compound	system	functional	remark	result
amorphous SiO2 with 4.1 OH per 100 Å² of surface	MoCl5 adsorbed on a full inhibitor layer of ethanol (bound by EtOH + OH* → C2H5O* + H2O; 3.4 per nm²), 1.45 nm² supercell, gas pressure 10 Pa	transition-state theory on rev-vdW-DF2//r2SCAN+rVV10	not checked against measurements; one patch of a glass that a learned potential made; the slab has a lower form; with estimated vibrations	log10 of the equilibrium fractional coverage of the molecular (non-dissociated) precursor state at 400 °C, ignoring its reactions -9.4
amorphous Si3N4 surface with 4.3 NH2 nm⁻² and 4.3 NH nm⁻²	RuO4 adsorbed on a full inhibitor layer of hexafluoroacetylacetone (enol) (bound by Hhfac + NH2* → C5HO2F6* + NH3; 1.7 per nm²), 1.16 nm² supercell, gas pressure 10 Pa	transition-state theory on optB88-vdW//r2SCAN+rVV10	not checked against measurements; one patch of a glass that a learned potential made; the slab has a lower form; with estimated vibrations	log10 of the equilibrium fractional coverage of the molecular (non-dissociated) precursor state at 250 °C, ignoring its reactions -6.8